Simulation summary

compound & symmetry & case & functional & remark & result \\
\hline
Sn3SiGe4 & Amm2 & - & MACE-MPA-0 (machine-learned potential) & - & lowest Γ-point phonon frequency excluding acoustic modes (imaginary reported as negative) 43.73 cm-1 \\
BaCaSn₃O₈ & Cm, #8 & - & rigid-ion Morse (force field) & - & lowest Γ-point phonon frequency excluding acoustic modes (imaginary reported as negative) 94.87 cm-1 \\
B2CO & I-42d & at 10 GPa & r2SCAN & - & lowest Γ-point phonon frequency excluding acoustic modes (imaginary reported as negative) 403.8 cm-1; orientationally averaged electronic relative permittivity ε$_r$,∞ 4.803; polarization-averaged long-wavelength refractive index 2.192; signed birefringence (n$_ε$ − n$_ω$) 0.013 \\
AlO$_6$RuSr$_2$ & Fm$\bar{3}$m & +0.5% biaxial strain in the (001) plane & MACE-MPA-0 (machine-learned potential) & not the ground state & lowest Γ-point phonon frequency excluding acoustic modes (imaginary reported as negative) -40.00 cm-1 \\